Calculated properties

A Ga atom (bonded to 5 O; 3.86 Å from the defect) at an O vacancy holding one H (charge +1; as H on metal; the missing O was bonded to 1 In, 1 Ga and 1 Zn; nearest metals In at 1.9 Å, Ga at 2.3 Å, Zn at 2.4 Å, In at 2.8 Å and In at 3.4 Å) in amorphous InGaZnO4 was studied in LAK on r²SCAN geometries (remark: such values missed their lab check; a learned potential made the glass), where its quadrupole coupling C_Q of ⁷¹Ga equals -20.9 MHz.